First-principles data

r²SCAN predicts that MnCo3As4 (P2/m, #10) has a heat of formation of -0.22 eV per atom.
r²SCAN predicts that Ti12CoIn3 (P4/mmm) has a heat of formation of -0.15 eV per atom.
r²SCAN gives CaLa2Pd3 (P4/mmm, #123) a heat of formation of -0.75 eV per atom.
r²SCAN predicts that U3Np2P2 (C2/m) has a heat of formation of -0.65 eV per atom.
r²SCAN gives Nd2Re3B6 (C2/c, #15) a heat of formation of -0.50 eV per atom.
r²SCAN predicts that ScTi2InC (P4/mmm, #123) has a heat of formation of -0.67 eV per atom.
r²SCAN predicts that Hf2Pd (I4/mmm, #139) has a heat of formation of -0.52 eV per atom.
r²SCAN predicts that TlCr(SeO4)2 (P-3, #147) has a heat of formation of -1.12 eV per atom.
r2SCAN+rVV10 gives C12H36AgBiI12N4 (P-1, #2) a heat of formation of -0.26 eV per atom.
r2SCAN+rVV10 gives La9Sb5O5 (P4/n, #85) a heat of formation of -2.49 eV per atom.
r²SCAN predicts that Rb2Hg(HF2)F4 (C2/m) has a heat of formation of -2.09 eV per atom.
r²SCAN gives La3OS3 (Pnma, #62) a heat of formation of -2.81 eV per atom.